{"formula": "unsupported w-GaN(0001) film (P6_3mc, 10 cation layers)", "case": "(2×2) surface cell of 35 Å², F⁻ added to the positive face and H⁺ to the negative face, 3 of each", "xc": "r2SCAN+rVV10", "remark": "not checked against measurements", "mean bond length of N bound to 3 cations (at the polarization's negative face) [Å]": 1.88, "mean Bader charge of N bound to 3 cations (at the polarization's negative face) [e]": -1.60, "mean bond length of NH bound to 3 cations (at the polarization's negative face) [Å]": 1.96, "mean Bader charge of NH bound to 3 cations (at the polarization's negative face) [e]": -1.10}